DFT results

PET-OMat-S (machine-learned potential) predicts that ZrFe2Sb (P63/mmc) (remark: not the ground state) has a bulk modulus K of 125 GPa. HSE06 hybrid DFT predicts that Cu3CaTe4 (P-43m) has an atomic volume of 26.0 Å³ per atom. rev-vdW-DF2 gives NbTe2 (#194) a formation energy of -0.42 eV atom⁻¹. r2SCAN meta-GGA predicts that HfZrTi2Ni4Si4 (#8) (ε_[100] = +0.8%, uniaxial) has a calculated energy gap of 0.00 eV.